When ReMo3S8 [Pmm2, #25] is calculated with PBE, the density of states within about 0.4 eV of the Fermi level is 0.240 states/eV per atom.

We ran r²SCAN on Mo2WGeSi5 [Cm, #8] and found that its shortest distance from Ge to its first shell of neighbours is 2.621 Å and its longest distance from Ge to its first shell of neighbours is 2.664 Å.

We ran PBE on Au [Fm-3m, #225] and found that its density of states within about 0.2 eV of the Fermi level is 0.293 states/eV per atom, its mean Fermi velocity is 13.20 10⁵ m/s, its shear modulus (Hill average) is 18.05 GPa, its Young's modulus (Hill average) is 51.93 GPa, its elastic constant C11 is 154.4 GPa and its elastic constant C12 is 133.3 GPa. When it is measured, the shear modulus is 27 GPa (polycrystal, pure, annealed), the Young's modulus is 78.5 GPa (fcc), the C11 is 186 GPa (fcc) and the C12 is 157 GPa (single crystal, 298 K, adiabatic).

We ran PBE+D3(BJ) on oldhamite (CaS) (at 3 GPa) and found that its calculated smallest direct gap is 3.019 eV. Experiment gives CaS (Fm-3m) at ambient pressure a smallest direct gap of 5.3 eV.